monoclinic FeLi2O3 (space group C2/c, #15) by r²SCAN+U -> largest atomic moment 3.41 μB, magnetisation 0.00 T, lead of parallel spins over the best other order -11 meV per magnetic atom
double perovskite Ba2MgWO6 (space group Fm-3m) by PBE -> shear modulus 72.5 GPa, Young's modulus 182 GPa